DFT results

MgGa2As2 (Cmmm) was studied in DFT-PBEsol, where its calculated band gap equals 0.0 eV.

Within DFT-HSE06, rhombohedral InGaZnO4 (IGZO) (No. 160) is found to have a calculated band gap of 2.8 eV. Measurements on InGaZnO4 (R-3m) find a band gap of 3.5 eV (single crystal).

Within HSE06@PBE, trigonal CsAu3Se2 (No. 164) is found to have a calculated band gap of 2.8 eV.

rhombohedral VCoNiSi3 (No. 160) was studied in DFT-r2SCAN, where its calculated band gap equals 0.0 eV.

Within SCAN, Li2TaNbO6 (R-3) is found to have a calculated band gap of 3.3 eV.

Within DFT-HSE06, trigonal ordered In0.5Sc0.5N (No. 156) (cell parameters taken from InAlN2) is found to have a calculated band gap of 3.0 eV.

GeSi3O8 (Pmmm) (+0.8% biaxial strain in the (001) plane) was studied in HSE06@PBE, where its calculated band gap equals 5.8 eV.

Within HSE06@PBE, In2AlAs3 (Cc) (+1% biaxial strain in the (010) plane) is found to have a calculated band gap of 0.9 eV.